DFT results

GGA-PBE run on Zr2VCN2 [P-3m1, No. 164] (remark: doubtful) finished: volume per atom = 11.3 Å³/atom
MACE-MPA-0 (machine-learned potential) run on La3Mn3Al2C2 [P-4m2], at 8 GPa finished: volume per atom = 17.7 Å³/atom
PET-OMat-S (machine-learned potential) run on PdNiGeSi [Pmn21, No. 31] finished: volume per atom = 14.4 Å³/atom
MACE-MPA-0 (machine-learned potential) run on PbZn4Se5 [I4/mmm, No. 139], at 6 GPa finished: volume per atom = 20.0 Å³/atom
DFT-LDA run on PdAuAgIn [F-43m, No. 216], -0.75% biaxial strain in the (111) plane finished: volume per atom = 16.4 Å³/atom
GGA-PBEsol run on PbS2O5 [P21/c, No. 14], +1% biaxial strain in the (001) plane finished: volume per atom = 14.9 Å³/atom
GGA-PBEsol run on ScRh3Co3P4 [Pm, No. 6], -1.2% uniaxial strain along [010] finished: volume per atom = 12.4 Å³/atom
GGA-PBE run on IrBC [P63mc, No. 186] (remark: doubtful) finished: volume per atom = 12.8 Å³/atom